| formula | case | method | remark | result |
|---|---|---|---|---|
| the gas-phase dissociative ionization e⁻ + HfCl2(OH) → HfCl(OH) + Cl⁺ + 2 e⁻ | - | CCSD(T)//ωB97X-D3(BJ) | not checked against measurements; the spin-orbit correction may lower a closed shell slightly too much | thermodynamic threshold energy at 0 K 17.89 eV |
| amorphous 3:1:1 indium-gallium-zinc oxide | O atom (bonded to 4 In; 3.06 Å from the defect) at an O vacancy (charge +2; the missing O was bonded to 1 In and 2 Ga; nearest metals Ga at 2.0 Å, In at 2.1 Å, Ga at 2.3 Å, Zn at 2.7 Å and In at 3.4 Å) | DFT (r2SCAN) | such values missed their lab check; a learned potential made the glass | ¹⁷O quadrupolar coupling constant C_Q 1.80 MHz; asymmetry parameter η of the electric field gradient tensor 0.65 |
| aqueous-phase scission of the boron–nitrogen bond in B(OH)2-NHSiH3 (a molecular model for SiBN) by the HF2⁻ ion | with 3 extra explicit water molecules and 1 M etchant, via an associative route | ωB97M-V/C-PCM//B3LYP-D4 | this method missed its lab check; the change with temperature is unreliable | log10 of the pseudo-first-order Eyring rate constant per bond in s⁻¹ at 80 °C and 1 mol/L etchant 0.9 |
| amorphous Si2N2O with 1.7 NH2, 3.4 OH and 3.4 NH per nm² | reaction N-H* + HfCl4 → N-HfCl3* + HCl, 1.18 nm² cell | ωB97M-V//r2SCAN+rVV10 | r2SCAN+rVV10 missed its lab check on barriers; a lower path may exist; includes a surface proton's move; its edge-sharing tetrahedra may be unusually reactive; one patch of a glass that a learned potential made; the slab has a lower form | transition-state energy relative to the adsorbed state 1.69 eV |